Simulation summary

With r2SCAN, we obtain for an O atom (bonded to 3 In and 1 Ga; 3.82 Å from the defect) at interstitial H (charge +1; as a hydroxyl; nearest metals Zn at 2.5 Å, Zn at 2.6 Å, In at 2.7 Å, Zn at 2.9 Å and Zn at 3.0 Å) in amorphous InGaZnO4 (cooled at 3 K/ps) (remark: not checked against measurements; a learned potential made the glass; without the cell's charged background, about 0.2 eV higher per unit of positive charge; with the core hole its sign may differ) an initial-state O 1s binding-energy shift (relative to its element's mean in the defect-free film) of 0.45 eV and an initial-state O 1s binding-energy shift (relative to the same atom without the defect) of 0.04 eV.